DFT results

Compound & Space group & Case & Functional & Remark & Result \\
\hline
InGa4PSb4 & I-4 & - & SCAN+rVV10 & - & E$_{form}$ -0.16 eV atom⁻¹ \\
thallium(I) orthovanadate & #44 & - & r2SCAN & - & calculated smallest valence-to-conduction band gap at the same k-point 2.833 eV \\
Nb3Al2Mo3 & Immm & - & LDA & - & density of states within about 0.2 eV of the Fermi energy 0.555 states/eV per atom \\
Fe$_7$Al & #225 & in the unit cell of Ni$_7$Al & OFR2 & - & density of states within about 0.2 eV of the Fermi energy 1.149 states/eV per atom; electron spin polarization in an energy window around E$_F$ 0.47 %; largest atomic spin magnetic moment 2.179 μ_B \\
Ga$_4$Al$_3$Sb$_3$As$_4$ & #44 & - & TM & - & calculated smallest valence-to-conduction band gap at the same k-point 0.515 eV \\
CoAg$_3$Cu$_2$ & #12 & 120-degree spiral spin configuration & LDA & doubtful & ΔE with respect to the parallel-spin start 83.80 meV per Co atom \\
rhenium hexafluoride & #148 & P = 2 GPa & LDA & - & net magnetic moment μ 0.14 Bohr magnetons per atom \\
potassium thiogallate & #122 & - & vdW-DF3-opt2 & - & E$_{form}$ -1.12 eV atom⁻¹ \\